According to PBE0+SOC, In2SiS (#115) has a Hill shear modulus of 27.72 GPa, an aggregate Young's modulus Y (VRH) of 71.32 GPa, a second-order elastic constant C11 of 104.6 GPa, a second-order elastic constant C12 of 28.23 GPa, a second-order elastic constant C13 of 43.42 GPa and a second-order elastic constant C33 of 66.87 GPa. At the r²SCAN-L level, a neutral Ta antisite on the vanadium site (Ta_V) in Ta2V3Mo (#166) (24-atom cell, from the pure elements) (remark: doubtful: it includes the strain energy of another functional's geometry) shows an energy of formation of 0.63 eV.